With r2SCAN+rVV10 with HSE06 band edges, we obtain for the rhombohedral RbLaO2(0001)/cubic HfO2(111) heterojunction a valence-band edge of the film above that of the substrate of 4.25 eV and a conduction-band edge of the film above that of the substrate of 3.56 eV.

With r2SCAN+rVV10, we obtain for cubic Ra(110)/cubic LaP(100) (remark: this method failed a lab check: work of separation) a work of interfacial separation of 0.96 J/m2.

With r2SCAN with HSE06 band edges, we obtain for the Ta2Si–InP(001) interface (remark: this method failed its lab check) an electron barrier height of 0.39 eV and a hole barrier height of 0.94 eV.

Calculations on F-43m GaSb(110) on P-4m2 InGaSb2(100) [zincblende (110)] with r2SCAN+rVV10 yield a work of separation (WoS) of 1.27 J/m2, a minimum film–substrate interatomic distance of 2.65 Å and an interfacial dipole of -0.01 eV.

With r2SCAN with hybrid band edges, we obtain for an a-Si0.9Hf0.1O2/1L WS2 gate stack (remark: a learned potential made the glass; this method failed its lab check) a conduction-band offset ΔEc (insulator minus the semiconductor) of 2.865 eV and a valence-band offset ΔEv (barrier for holes from the semiconductor into the insulator) of 4.177 eV.

With r2SCAN+rVV10, we obtain for Pm-3m YMg(111) on R-3m MgB9N(0001) a shortest distance across the interface of 2.40 Å and an interfacial dipole of -0.93 eV.

Calculations on an a-Ti0.6Ba0.4O1.6/4H-SiC gate stack with r2SCAN with hybrid band edges (remark: a learned potential made the glass) yield a valence-band offset ΔEv (barrier for holes from the semiconductor into the insulator) of 2.238 eV.

Calculations on V(110) on SrO-ended SrTiO3(001) (cubic perovskite structure) with r2SCAN+rVV10 yield an interface distance d_int of 2.23 Å.

Calculations on the orthorhombic CaNb2O4(010)/orthorhombic SrCaSi(101) heterojunction with r2SCAN+rVV10 with HSE06 band edges yield a valence-band edge of the film above that of the substrate of -0.02 eV and a conduction-band edge of the film above that of the substrate of 1.23 eV.

With r2SCAN+rVV10, we obtain for orthorhombic PbO(100)/tetragonal Ba2ZrO4(110) a work of interfacial separation of 0.43 J/m2, a shortest distance across the interface of 2.75 Å and an interfacial dipole of 0.26 eV.

Calculations on the Mg3La–GaN(000-1) interface with r²SCAN yield an interface energy of -0.18 J/m2.

Calculations on the junction between InxAl1−xSb (x = 0.125) and In0.25Ga0.75As0.5Sb0.5 on GaSb(001) with HSE06 + spin-orbit coupling yield a conduction-band edge of the second layer above that of the first layer of -0.954 eV, a valence-band edge of the first layer above that of the second layer of -0.151 eV, a calculated bandgap of the first layer of 1.352 eV and a calculated bandgap of the second layer of 0.246 eV.

With r²SCAN, we obtain for Nb3Ge on 4H-SiC(0001) an interface energy of 1.75 J/m2.

With r2SCAN with hybrid band edges, we obtain for amorphous Hf0.8Al0.2O1.9 on Si (remark: a learned potential made the glass; this method failed its lab check) a conduction-band offset ΔEc (insulator minus the semiconductor) of 1.448 eV and a valence-band offset ΔEv (barrier for holes from the semiconductor into the insulator) of 3.825 eV.

Calculations on cubic Rh(100)/cubic CdS(100) with r2SCAN+rVV10 (remark: this method failed a lab check: work of separation) yield a work of interfacial separation of 2.85 J/m2.

With r2SCAN with HSE06 band edges, we obtain for a-HfO2 with a Pt3La overlayer (remark: a learned potential made the glass; doubtful) a hole barrier height of 3.789 eV.

Calculations on an a-Hf0.9Si0.1O2/4H-SiC gate stack with r²SCAN (remark: a learned potential made the glass) yield a density of the insulating layer of 8.129 g/cc and a high-frequency dielectric constant of the insulator of 3.819.

Calculations on Mo3Ge on c-BN(001) with r2SCAN with HSE06 band edges (remark: this method failed its lab check) yield an electron barrier height of 3.52 eV and a hole barrier height of 2.26 eV.

Calculations on the rhombohedral Al2O3(0001)/orthorhombic SrSi6N8(010) heterojunction with r2SCAN+rVV10 with HSE06 band edges yield a valence-band edge of the film above that of the substrate of -1.29 eV and a conduction-band edge of the film above that of the substrate of 2.47 eV.

With r2SCAN with HSE06 band edges, we obtain for a-HfO2 with a crystalline Ir3Os overlayer, with 2 interfacial O atoms per nm² (remark: a learned potential made the glass; doubtful) a hole barrier height of 2.614 eV.

Calculations on hexagonal BeO(11-20)/cubic Mo(100) with r2SCAN+rVV10 (remark: an idealized interface; this method failed its lab check) yield an inverse interfacial capacitance density in the optical limit of -0.4 m²/F and a clamped-ion equivalent oxide thickness change ΔEOT of -0.2 Å.

With r2SCAN with HSE06 band edges, we obtain for a-HfSiO4 with a crystalline RuW overlayer (remark: a learned potential made the glass; doubtful) a hole barrier height of 4.349 eV.

With r2SCAN+rVV10 with HSE06 band edges, we obtain for the monoclinic Sr2B2O5(101)/tetragonal GeO2(100) heterojunction a valence-band edge of the film above that of the substrate of 3.08 eV and a conduction-band edge of the film above that of the substrate of 5.50 eV.

With r2SCAN+rVV10 with HSE06 band edges, we obtain for Sb(0001)/AlF3(01−12) an electron barrier height of 1.87 eV.